K–Kr pair (neutral atoms, isolated), lowest-energy state found, classical scattering from the repulsive branch, as a function of c.m. collision energy / scalar-relativistic PBE0 (remark: not checked against measurements) / momentum-transfer cross section at 100 eV 4.53 Å² / momentum-transfer cross section at 300 eV 2.54 Å² / momentum-transfer cross section at 1000 eV 1.20 Å² / momentum-transfer cross section at 3000 eV 0.576 Å²
B–Pd pair (neutral atoms, isolated), lowest-energy state found, classical scattering from the repulsive branch, as a function of c.m. collision energy / scalar-relativistic ωB97M-V (remark: not checked against measurements) / momentum-transfer cross section at 100 eV 2.28 Å² / momentum-transfer cross section at 300 eV 1.37 Å² / momentum-transfer cross section at 1000 eV 0.631 Å² / momentum-transfer cross section at 3000 eV 0.273 Å²
an isolated pair of neutral Ti and Cs atoms, lowest electronic state found, classical scattering by the repulsive part of the potential, by centre-of-mass energy / scalar-relativistic CCSD(T) (remark: not checked against measurements; a point of its curve is missing; less sure, as one determinant describes the pair poorly) / momentum-transfer cross section at 100 eV 4.94 Å² / momentum-transfer cross section at 300 eV 2.97 Å² / momentum-transfer cross section at 1000 eV 1.50 Å² / momentum-transfer cross section at 3000 eV 0.767 Å²
Si–Pd pair (neutral atoms, isolated), lowest-energy state found, classical scattering from the repulsive branch, as a function of c.m. collision energy / scalar-relativistic LDA (remark: not checked against measurements) / momentum-transfer cross section at 100 eV 3.56 Å² / momentum-transfer cross section at 300 eV 2.25 Å² / momentum-transfer cross section at 1000 eV 1.14 Å² / momentum-transfer cross section at 3000 eV 0.551 Å²
Y–Sn pair (neutral atoms, isolated), lowest-energy state found, classical scattering from the repulsive branch, as a function of c.m. collision energy / scalar-relativistic CCSD(T) (remark: not checked against measurements) / momentum-transfer cross section at 100 eV 5.43 Å² / momentum-transfer cross section at 300 eV 3.34 Å² / momentum-transfer cross section at 1000 eV 1.85 Å² / momentum-transfer cross section at 3000 eV 0.982 Å²
C–Nb pair (neutral atoms, isolated), lowest-energy state found, classical scattering from the repulsive branch, as a function of c.m. collision energy / scalar-relativistic r2SCAN (remark: not checked against measurements) / momentum-transfer cross section at 100 eV 2.42 Å² / momentum-transfer cross section at 300 eV 1.44 Å² / momentum-transfer cross section at 1000 eV 0.673 Å² / momentum-transfer cross section at 3000 eV 0.293 Å²
Y–Tl pair (neutral atoms, isolated), lowest-energy state found, classical scattering from the repulsive branch, as a function of c.m. collision energy / scalar-relativistic Hartree-Fock (remark: not checked against measurements) / momentum-transfer cross section at 100 eV 5.73 Å² / momentum-transfer cross section at 300 eV 3.58 Å² / momentum-transfer cross section at 1000 eV 2.04 Å² / momentum-transfer cross section at 3000 eV 1.12 Å²
K–Ti pair (neutral atoms, isolated), lowest-energy state found, classical scattering from the repulsive branch, as a function of c.m. collision energy / scalar-relativistic CCSD(T) (remark: not checked against measurements; less sure, as one determinant describes the pair poorly) / momentum-transfer cross section at 100 eV 3.49 Å² / momentum-transfer cross section at 300 eV 1.97 Å² / momentum-transfer cross section at 1000 eV 0.959 Å² / momentum-transfer cross section at 3000 eV 0.434 Å²
Te–Lu pair (neutral atoms, isolated), lowest-energy state found, classical scattering from the repulsive branch, as a function of c.m. collision energy / scalar-relativistic Hartree-Fock (remark: not checked against measurements) / momentum-transfer cross section at 100 eV 5.83 Å² / momentum-transfer cross section at 300 eV 3.66 Å² / momentum-transfer cross section at 1000 eV 2.06 Å² / momentum-transfer cross section at 3000 eV 1.16 Å²
He–Re pair (neutral atoms, isolated), lowest-energy state found, classical scattering from the repulsive branch, as a function of c.m. collision energy / scalar-relativistic LDA (remark: not checked against measurements) / momentum-transfer cross section at 100 eV 1.69 Å² / momentum-transfer cross section at 300 eV 0.902 Å² / momentum-transfer cross section at 1000 eV 0.392 Å² / momentum-transfer cross section at 3000 eV 0.157 Å²
Ga–Kr pair (neutral atoms, isolated), lowest-energy state found, classical scattering from the repulsive branch, as a function of c.m. collision energy / scalar-relativistic LDA (remark: not checked against measurements) / momentum-transfer cross section at 100 eV 4.12 Å² / momentum-transfer cross section at 300 eV 2.49 Å² / momentum-transfer cross section at 1000 eV 1.38 Å² / momentum-transfer cross section at 3000 eV 0.720 Å²
He–Au pair (neutral atoms, isolated), lowest-energy state found, classical scattering from the repulsive branch, as a function of c.m. collision energy / scalar-relativistic PBE0 (remark: not checked against measurements) / momentum-transfer cross section at 100 eV 1.73 Å² / momentum-transfer cross section at 300 eV 0.928 Å² / momentum-transfer cross section at 1000 eV 0.408 Å² / momentum-transfer cross section at 3000 eV 0.163 Å²